Computed values

| Crystal | Symmetry | Theory | Interband ε2 (3 eV) | Interband ε2 (5 eV) |
|---|---|---|---|---|
| Al<sub>6</sub>Ga<sub>3</sub>Ag<sub>2</sub> | R-3m | r2SCAN meta-GGA | 8.2 | 1.8 |